First-principles data

Measurements on GeTe (amorphous) find an optical gap of 0.7 eV (298 K, Tauc extrapolation, optical absorption). GeTe [P6_3mc] was studied in DD-RSH-CAM with spin-orbit coupling, where its calculated energy gap equals 1.2 eV.
AlSiS3 [R-3] was studied in optB86b-vdW, where its interlayer sliding barrier equals 1.14 meV Å⁻².
SnMg7Sc2 [P4/mmm] was studied in r2SCAN, where its crystal density equals 2.77 g/cm3, its energy relative to competing phases equals 63 meV per atom, its energy of cohesion equals 2.47 eV atom⁻¹ and its electronic density of states at the Fermi level N(EF) equals 0.54 per eV per atom.
the NbTa2C2S(0001) surface [P6_3/mmc] was studied in r2SCAN (remark: on (0001), next to Ta), where its dissociation barrier of adsorbed H2O (r2SCAN) equals 0.91 eV, its DFT-r2SCAN transition-state energy for bond cleavage in H2O equals -0.57 eV and its DFT-r2SCAN energy of side-by-side H2O dissociation products equals -1.83 eV.
Within PBEsol, Bi18In4BeZr30N [P31m] is found to have a volume of 22 Å^3/atom.
Al5Hg2Zr [Pmma] was studied in r2SCAN, where its calculated energy gap equals 0.0 eV.
Within r2SCAN, Ti3Sc2Ca3O12 [Ia-3d] is found to have a crystal density of 3.56 g/cm3, an energy relative to competing phases of 2 meV per atom and an energy of cohesion of 6.67 eV atom⁻¹.
Sc7PbB12Bi [P3m1] was studied in r²SCAN+rVV10, where its crystal density equals 5.56 g/cm3, its energy relative to competing phases equals 203 meV per atom, its energy of cohesion equals 5.94 eV atom⁻¹ and its electronic density of states at the Fermi level N(EF) equals 0.33 per eV per atom.
Within r²SCAN+D4, the NbTe2Br2(001) surface [C2/m] is found to have an ionization potential of 5.0 eV.
Within r2SCAN, SnBeMgSiN4 [Pc] is found to have a crystal density of 4.54 g/cm3, an energy relative to competing phases of 46 meV per atom and an energy of cohesion of 4.97 eV atom⁻¹.
TaZr4RbO2N4 [P-6m2] was studied in r2SCAN, where its crystal density equals 7.83 g/cm3, its energy relative to competing phases equals 124 meV per atom, its energy of cohesion equals 6.71 eV atom⁻¹ and its electronic density of states at the Fermi level N(EF) equals 0.17 per eV per atom.
Within r²SCAN+rVV10, In7SnCAs7S32 [P1] is found to have a crystal density of 3.46 g/cm3, an energy relative to competing phases of 122 meV per atom and an energy of cohesion of 3.37 eV atom⁻¹.
Within r2SCAN, the GaZnMgS3Cl(201) surface [Pc] (remark: perhaps lowered by a distortion) is found to have a specific surface energy of 0.4 J m-2.
the FeTaP(001) surface [Pnma] (non-spin-polarized) was studied in r²SCAN+rVV10, where its specific surface energy equals 3.1 J m-2.
Within r2SCAN, WY3Tl3O12 [R3] is found to have a volume of 14 Å^3/atom.
the PtZnMgO4(101) surface [Imma] was studied in r2SCAN (remark: may be polar), where its specific surface energy equals 1.8 J m-2.
Within r2SCAN, Al11ZnTi4 [P4mm] is found to have a net magnetic moment μ of 0.0 μB/atom.
Within r2SCAN, the Au7Ir3Zr5(114) surface [Imm2] is found to have a specific surface energy of 1.5 J m-2.
V5S9 [C2] was studied in r2SCAN, where its formation energy from the elements equals -1.1 eV atom⁻¹.
Within r²SCAN+rVV10, Al2In4S9 [Cmc2_1] is found to have a formation energy from the elements of -0.9 eV atom⁻¹.
Within r²SCAN+rVV10, Mo3Sb6As [I4/mmm] is found to have a formation energy from the elements of 0.0 eV atom⁻¹.
Within r²SCAN+rVV10, Li2BaSrGa2N4 [P21/c] is found to have a B0 of 93 GPa.
Within HSE06 with spin-orbit coupling where it matters, averaged at 300 K, over all directions, AlCuSeS [I2_12_12_1] is found to have a direction-averaged hole mass from HSE06 of 1.20 m₀.
Within r2SCAN, the Be2Cu2Ni(310) surface [P4/mbm] (non-spin-polarized) is found to have an E_vac − EF of 4.9 eV.